Simulation summary

Q: What does PBE0-D3(BJ) on r2SCAN+rVV10 geometries give for one He atom in vitreous Ga₂O₃ (guest in the most stable position of one cell, its centre 2.43 Å from the nearest atom of the empty glass, nearest guest–host pair He–O at 2.50 Å) (remark: not checked against measurements; a learned potential made the glass)?
A: The solution energy E_sol (gas-phase reference, negative = bound) is 0.11 eV.